Computed values

When the recoil ejection of Ge from the surface of Si0.5Ge0.5(100)-2×1 passivated with one hydrogen atom per dimer atom (kick along the outward normal to the Ge atom, which has 3 Ge-Ge and 1 Ge-Si bonds to the surface and lies 2.66 Å below the highest atom, 1.22 nm² cell at 0 K, one trajectory after a recoil of 11.21 eV) is calculated with r2SCAN molecular dynamics, the mag. moment on the Ge (atomic spheres, 9.7 fs) is 0.00 μB, the mag. moment on the Ge (atomic spheres, 20.75 fs) is 0.00 μB, the mag. moment on the Ge (atomic spheres, 32.67 fs) is 0.00 μB, the mag. moment on the Ge (atomic spheres, 43.49 fs) is 0.00 μB, the mag. moment on the Ge (atomic spheres, 56.69 fs) is 0.02 μB and the mag. moment on the Ge (atomic spheres, 72.09 fs) is 0.01 μB.